| Compound | System | Theory | Remark | Thermodynamic threshold energy at 0 K [eV] |
|---|---|---|---|---|
| gas-phase DI process e⁻ + CF3CF2CHF2 → 2e⁻ + C2F5⁺ + CHF2 | parent molecule: 1,1,1,2,2,3,3-heptafluoropropane | ωB97M-V//ωB97X-D3(BJ) | - | 13.08 |
| gas-phase dissociative electron attachment e⁻ + InCl3(NMe3) → InCl2(NMe3)⁻ + Cl | - | B2GP-PLYP-D3(BJ)//ωB97X-D3(BJ) | not checked against measurements | 1.43 |
| gas-phase ionizing electron–TaCl4(NC4H8) collision yielding TaCl4 + NC4H8⁺ + 2e (fragment ion rearranged) | ligand: pyrrolidino | ωB97M-V//ωB97X-D3(BJ) | not checked against measurements | 8.44 |
| gas-phase dissociative ionization e⁻ + RhCp(N2) → Rh(N2)⁺ + Cp + 2 e⁻ | - | PBE0-D3(BJ)//ωB97X-D3(BJ) | not checked against measurements; a ground state's spin is unsure | 10.48 |
| electron-attachment-induced cleavage of vapor-phase ICN into neutral CN and the atomic iodine anion | parent molecule: cyanogen iodide | r2SCAN-D4//ωB97X-D3(BJ) | not checked against measurements | 0.32 |
| the gas-phase dissociative electron attachment e⁻ + Sn(NHMe)(NEtMe) → Sn(NEtMe) + NHMe⁻ | - | B2GP-PLYP-D3(BJ)//ωB97X-D3(BJ) | not checked against measurements | 2.55 |
| the gas-phase dissociative ionization e⁻ + nPrCHO → nPr⁺ (rearranged) + HCO + 2 e⁻ | parent molecule: butanal | PBE0-D3(BJ)//ωB97X-D3(BJ) | - | 10.68 |
| the gas-phase ion-pair formation e⁻ + GeH2(NH3) → GeH(NH3)⁺ + H⁻ + e⁻ | - | CCSD(T)//ωB97X-D3(BJ) | not checked against measurements | 8.63 |
| electron-impact ion-pair formation from gas-phase BH2(AsH3) giving rearranged BH(AsH3)⁺ and H⁻ | - | r2SCAN-D4//ωB97X-D3(BJ) | not checked against measurements; the neutral has a lower form | 9.98 |
| gas-phase dissociative electron attachment e⁻ + ZrCpH3 → ZrH3 + Cp⁻ | - | r2SCAN-D4//ωB97X-D3(BJ) | not checked against measurements | 2.82 |
| gas-phase dissociative ionization e⁻ + SH(NEtMe) → SH + NEtMe⁺ (rearranged) + 2 e⁻ | - | B2GP-PLYP-D3(BJ)//ωB97X-D3(BJ) | not checked against measurements | 7.60 |
| gas-phase ion-pair formation e⁻ + Se(SiMe3)Cl → Se(SiMe3)⁺ + Cl⁻ + e⁻ | - | PBE0-D3(BJ)//ωB97X-D3(BJ) | not checked against measurements | 7.52 |